[PET-OMat-S (machine-learned potential)] CoIrTi6 [I4/mmm, no. 139], (100) face, 10.6 Å film: surface energy = 1.66 J/m^2